First-principles data

crystal, symmetry, case, method, remark, electron work function [eV]
Ag₈In₂Sn, C2/m, "(110)-oriented surface, 8.1 Å film", HSE06, -, 4.09
BaSrPtGe, R3m, "(11-20)-oriented surface, 8.8 Å film", PBEsol, -, 2.79
YSiO, R-3m, "(11-20)-oriented surface, 9.4 Å film", HISS, -, 3.56
Mo₂N₃, Cm, "(010)-oriented surface, 4.3 Å film", r2SCAN, -, 3.75
CaLaNi₄Ge₂, P-6m2, "(11-20)-oriented surface, 8.1 Å film", HSEsol, -, 3.71
Bi₄Sb₂SeTe₈, -, "substitutional silicon impurity at the antimony site (Si_{Sb}) in a sheet, 1 in 4", HSE06, -, 5.01
Ta₄WMo, -, "(110) slab, about 9 Å thick, with Ti for the outermost W", HSE06, -, 4.86
MgYAl₄, Immm, "(100)-oriented surface, 11.2 Å film", r²SCAN+rVV10, -, 4.14
Ti₂TaMn₃, P4/mmm, "(101)-oriented surface, 11.3 Å film", PBEsol, doubtful, 3.89
Ti₂Mo₃Si₄, P2₁/c, "(010)-oriented surface, 13.2 Å film", r²SCAN+SOC, -, 4.02
RuPt, R-3m, "(10-11)-oriented surface, 4.7 Å film", r²SCAN+SOC, -, 5.33
rock-salt tin monoarsenide, -, "(110)-oriented surface, 8.1 Å film", r2SCAN, -, 4.95
Hf4Fe, I4/m, "(100) surface, 3.8 Å film", MGGAC, -, 3.97
Y6Au5Sn, Cmmm, "(010) surface, 7.6 Å film", r²SCAN+D3(BJ), -, 3.34
CaGaAl₂, Pnma, "(001)-oriented surface, 11.3 Å film", r²SCAN+rVV10, -, 3.80
Ag₂CrO₂, P-3m1, "(10-10)-oriented surface, 5.0 Å film", r2SCAN, -, 4.70